{"formula": "diffusion of the pair of substitutional Cl and a vacancy on Cu sites along the (112)[1-10] symmetric tilt grain boundary in θ-CuAl2", "xc": "r2SCAN", "remark": "not checked against measurements; a path might leave an antisite behind; a lower path may exist", "migration energy along [1-10] [eV]": 2.54, "migration energy along [11-1] [eV]": 2.54}
{"formula": "TiSi2", "sg": "#63", "case": "Co_i migration, b > c > a", "xc": "optB86b-vdW on r²SCAN geometries", "remark": "not checked against measurements", "migration energy along [100] [eV]": 3.47, "upper estimate of the hopping barrier for two-dimensional migration within the (010) plane [eV]": 3.80, "upper-bound activation energy for migration in three dimensions [eV]": 3.80, "transition-state solution energy of Co, highest saddle, vs. elemental bulk Co [eV]": 3.12}
{"formula": "AlOs", "sg": "#221", "case": "vacancy-mediated migration of Mo, starting from Mo_Os + V_Os, lowest-energy pair with Mo moved to the Al site", "xc": "PBEsol on r²SCAN geometries", "remark": "not checked against measurements; an upper bound; activation energies built on it missed their lab check", "Em (3D) [eV]": 3.21, "highest saddle-point energy for solute jumps, relative to the most stable solute–vacancy pair [eV]": 2.00}
{"formula": "NbSi2", "sg": "#180", "case": "vacancy-mediated migration of Zr, occupying the Nb lattice site, associated with a missing Nb atom", "xc": "PBEsol on r²SCAN geometries", "remark": "not checked against measurements; an upper bound; activation energies built on it missed their lab check", "migration energy along [001] [eV]": 4.92, "upper-bound activation energy for migration in three dimensions [eV]": 5.13, "highest saddle-point energy for solute jumps, relative to the most stable solute–vacancy pair [eV]": 3.98}
{"formula": "diffusion of the pair of substitutional Cl and a vacancy on Si sites along the Σ11 (113)[1-10] symmetric tilt grain boundary in fluorite NiSi2", "xc": "r2SCAN", "remark": "not checked against measurements", "migration energy along [1-10] [eV]": 1.74, "migration energy along [33-2] [eV]": 2.49, "excess migration barrier over bulk for the easiest direction [eV]": -0.06, "migration barrier in the easiest direction minus the bulk's, plus the segregation energy [eV]": -1.09}
{"formula": "V2N", "sg": "P-31m", "case": "Sb migration by the interstitial mechanism", "xc": "optB86b-vdW on r²SCAN geometries", "remark": "not checked against measurements", "migration barrier within the (001) plane [eV]": 2.48, "upper-bound activation energy for migration in three dimensions [eV]": 3.19, "transition-state solution energy of Sb, highest saddle, vs. elemental bulk Sb [eV]": 9.41}
{"formula": "Hf", "sg": "#194", "case": "Si_i migration", "xc": "RPBE on r²SCAN geometries", "remark": "not checked against measurements; activation energies built on it missed their lab check", "migration barrier within the (001) plane [eV]": 1.05, "Em (3D) [eV]": 1.47}
{"formula": "3C-SiC", "sg": "F-43m", "case": "Co migration by the interstitial mechanism, path: the lowest for long-range travel, charge +1", "xc": "r2SCAN", "remark": "not checked against measurements", "migration barrier Em [eV]": 2.22, "migration volume (positive if pressure raises the barrier) [Å³]": 3.8, "rate of change of the diffusion barrier with equibiaxial tensile strain in the (001) plane, lowest value over orientations [meV/%]": -102, "dE_m/dε for in-plane biaxial strain, (001) plane (ε > 0 in tension, max. over orientations) [meV/%]": -39, "min. dE_m/dε over orientations (uniaxial stress ∥ [110], tensile ε > 0) [meV/%]": -125, "upper limit over orientations of the slope of hopping barrier versus tensile strain, uniaxial loading along [110] [meV/%]": 45}
{"formula": "RuSi", "sg": "#221", "case": "vacancy-mediated migration of Pt, occupying the Ru lattice site, associated with a missing Ru atom", "xc": "PBEsol on r²SCAN geometries", "remark": "not checked against measurements; an upper bound; activation energies built on it missed their lab check", "Em (3D) [eV]": 4.01, "highest saddle-point energy for solute jumps, relative to the most stable solute–vacancy pair [eV]": 2.95}
{"formula": "NbN", "sg": "#187", "case": "vacancy-mediated migration of Pd, occupying the N lattice site, associated with a missing N atom", "xc": "RPBE on r²SCAN geometries", "remark": "not checked against measurements; an upper bound; activation energies built on it missed their lab check", "migration barrier within the (001) plane [eV]": 2.91, "upper-bound activation energy for migration in three dimensions [eV]": 3.90, "highest saddle-point energy for solute jumps, relative to the most stable solute–vacancy pair [eV]": 0.92}
{"formula": "diffusion of the pair of substitutional Mg and a vacancy on Al sites in bulk L12 Al3Sc", "xc": "PBEsol", "remark": "not checked against measurements", "migration activation energy [eV]": 1.02}
{"formula": "TiSi", "sg": "#62", "case": "vacancy-mediated migration of Hf, substituting for Ti, with an Ti vacancy partner, cell setting b < c < a", "xc": "r2SCAN", "remark": "not checked against measurements; activation energies built on it missed their lab check", "migration energy along [010] [eV]": 3.49, "upper-bound activation energy for migration in three dimensions [eV]": 4.08, "highest saddle-point energy for solute jumps, relative to the most stable solute–vacancy pair [eV]": 3.31}